Crystal	System	Theory	Remark	Initial-state O 1s core-level binding energy shift relative to the O average in the defect-free film [eV]	Change in the atom's initial-state O 1s binding energy on introducing the defect [eV]
low-density a-InGaZnO4 model with ρ = 4.75 g·cm⁻³	O atom (bonded to 2 In, 1 Ga and 1 Zn; 3.13 Å from the defect) at an O vacancy (charge +2; the missing O was bonded to 2 In and 1 Zn; nearest metals In at 2.2 Å, Zn at 2.3 Å, In at 2.4 Å, Ga at 3.2 Å and In at 3.5 Å)	r2SCAN meta-GGA	not checked against measurements; a learned potential made the glass; includes a lasting rearrangement of the glass; without the cell's charged background, about 0.2 eV higher per unit of positive charge; with the core hole its sign may differ	0.08	0.19